First-principles data

Task: estimate the transition-state theory on optB88-vdW//r²SCAN+rVV10 (no better than guessing on published processes) result for the initial uptake of tricarbonyl(trimethylenemethane)ruthenium with no inhibitor on Si(110) fully terminated by H, one per topmost Si atom, versus a-SiO2 bearing 4.1 OH nm⁻² (p_precursor = 10 Pa) (remark: r2SCAN+rVV10 missed its lab check on sticking probabilities; first steps on ideal surfaces, not a film's selectivity; one patch of a glass that a learned potential made; the reference surface relaxed to a lower form; the slab has a lower form; this approach missed its lab check on selectivity).
Answer: log₁₀ of the ratio of uptake rates, H-terminated Si(110) to SiO2, at 150 °C -13.7